YNi4Ge [Cmmm] was studied in DFT-r2SCAN, where its calculated density equals 7.99 g/cm³, its E_compound − E_competing phases equals -23 meV per atom, its cohesive energy per atom equals 4.91 eV atom⁻¹ and its density of states at the Fermi level equals 0.65 per eV per atom.